We ran PBEsol on r²SCAN+rVV10 geometries on a freestanding Hf₀.₅Zr₀.₅O₂ membrane with (101) faces and 5 cation layers, derived from the tetragonal P42/nmc polymorph (Miller indices referred to a 3.6 × 3.6 × 5.2 Å cell, alternating Hf and Zr planes, 4 O adsorbed as peroxide per 45 Å² cell on each surface) (remark: not checked against measurements; it may have no barrier to the lower form; only metastable) and found that its γ_surf (mean of both faces, relative to the crystal and free O2 at 0 K) is 1.80 J/m2, its energy with respect to the bulk monoclinic (P21/c) phase and isolated O₂ at 0 K is 613.8 meV per cation, its E_ads per O bound as peroxide (vs. bare film + O₂, negative if favorable) is 0.412 eV and its magnitude of the vacuum-level offset between the two faces is 0.42 eV.
When an M-phase (P21/c) ZrO₂ (100) film with 6 layers of metal ions and vacuum on both sides (1×2 in-plane supercell, unpassivated) is calculated with one-shot HSE06 on r²SCAN+rVV10 orbitals and geometries (remark: not checked against measurements), the γ_surf (mean of both faces) is 1.62 J/m2 and the relative energy ΔE referenced to monoclinic P21/c bulk is 468.0 meV per cation.
When an unsupported (100) nanosheet comprising 6 cationic layers of orthorhombic Pbcn-HfO₂ (4.9 × 5.7 × 5.2 Å cell setting, +1.5% equibiaxial strain, adsorbate-free) is calculated with r²SCAN+rVV10 (remark: not checked against measurements), the γ_surf (mean of both faces, relative to the equally strained crystal) is 2.20 J/m2, the E_rel (ref. bulk m-phase, P21/c, at zero strain) is 830.6 meV per cation, the energy of the equally strained parent crystal relative to the unstrained bulk monoclinic (P21/c) phase is 129.5 meV per cation and the magnitude of the vacuum-level offset between the two faces is 0.00 eV.